Simulation summary

With WC, we obtain for the (10-10) surface of hexagonal CuIn (space group P6/mmm) (15.3 Å film) (remark: doubtful) a density of states within about 0.2 eV of the Fermi level of 0.376 states/eV per atom.

With r2SCAN-L, we obtain for orthorhombic ordered Cd0.2Hg0.8Te (space group Imm2) a calculated band gap of 0.00 eV. In the lab, Cd0.2Hg0.8Te (alloy, F-43m) shows a band gap of 0.16 eV (298 K, optical absorption).

With LDA, we obtain for orthorhombic CsTlCu2Cl4 (space group I222) a hole mass (harmonic mean over directions) of 1.890 m_e.

Calculations on the (100) surface of tetragonal Zn5S2SeTe2 (space group I-4m2) (6.1 Å film) with PBEsol yield an ionization energy of 5.05 eV.

With MGGAC, we obtain for the (110) surface of monoclinic Ca2Pd2In3 (space group C2/m) (8.0 Å film) a calculated band gap of 0.00 eV.

With r2SCAN, we obtain for Hf3VS4Se4 (space group Pm) a density of states within about 0.4 eV of the Fermi level of 0.290 states/eV per atom, a spin polarisation near the Fermi level of 69.04 % and a largest spin moment on one atom of 1.436 μB.

With r2SCAN+D3(BJ)-ATM, we obtain for tetragonal TaNb2Mo13 (space group P4/mmm) a volume of 15.9 Å³/atom.

Calculations on orthorhombic UCo2Si2 (space group Fmmm) with PBEsol yield a lattice constant a of 5.419 Å, a lattice constant b of 5.424 Å and a lattice constant c of 9.481 Å.